| formula | case | functional | remark | Bader charge of the reacting Ti atom at the transition state [e] | Bader charge of the reacting Mo atom at the transition state [e] | Bader charge of the reacting C atom at the transition state [e] |
|---|---|---|---|---|---|---|
| pristine TiN(100) | reaction Mo(CO)6 → Mo(CO)5* + CO* at a full inhibitor layer of hexafluoroacetylacetone (enol) (bound by Hhfac → C5HO2F6* + ½ H2; 2.8 per nm²), less one molecule per cell,, A = 1.78 nm² per cell | r2SCAN+rVV10 | its electronic state is in doubt | 1.88 | 1.43 | 1.05 |